Computed values

1. wurtzite ZnO, Cr_Zn defect, charge +1, spin 3/2, about Cs symmetry, nucleus: Zn with 4 O at 1.96 to 2.04 Å, 3.28 Å from the atom with the most spin, mean of 3 alike: DD-PBE0 on HSE06 geometries ⁶⁷Zn electric quadrupole coupling e²qQ/h 11.0 MHz, spin density integrated over the atom's Voronoi cell 0.003 electrons